formula & space group & method & result \\
\hline
CuPdTi₄ & Cmmm & r²SCAN & crystal density 6.372 g/cm3; mean nearest-neighbour distance 2.738 Å; lattice parameter a 4.143 Å; b-axis lattice constant 10.96 Å; c-axis lattice parameter 4.150 Å; minimum distance from Pd to any other atom 2.733 Å \\
Ni₉FeNb₂ & P4/mmm & HISS & magnetic moment per atom 0.6 μ_B/atom \\